Task: estimate the HSE06 hybrid DFT result for nitrogen on the oxygen site (NO) in C-type Y2O3 (charge +3, spin 1, about C1 symmetry, nucleus: Y with 5 O at 2.15 to 2.30 Å and 1 N at 2.72 Å, 2.72 Å from the atom with the most spin) (remark: this charge is never the stable one; the isotropic part lacks core polarization).
Answer: isotropic ⁸⁹Y hyperfine coupling a -1.59 MHz and axial ⁸⁹Y hyperfine coupling b (A∥ = a + 2b) -0.97 MHz

Q: What does HSE06 hybrid DFT give for yttrium on the hafnium site (YHf) in monoclinic HfO2 [P21/c] (charge 0, spin 1/2, about C1 symmetry, nucleus: Y with 7 O at 2.16 to 2.37 Å, part of the defect, 2.37 Å from the atom with the most spin) (remark: a lower, rearranged state exists; the isotropic part lacks core polarization)?
A: The isotropic ⁸⁹Y hyperfine coupling a is 2.83 MHz and the axial ⁸⁹Y hyperfine coupling b (A∥ = a + 2b) is -0.14 MHz.

Task: estimate the r2SCAN on HSE06 geometries result for interstitial Y in diamond cubic Si [Fd-3m] (charge +2, spin 1/2, about C3v symmetry, nucleus: Y with 10 Si at 2.55 to 2.87 Å, part of the defect and with the most spin) (remark: hardly checked against measurements for such a metal; the orbital term is left out, and may be large; the isotropic part lacks core polarization).
Answer: isotropic ⁸⁹Y hyperfine coupling a -1.52 MHz and axial ⁸⁹Y hyperfine coupling b (A∥ = a + 2b) -1.45 MHz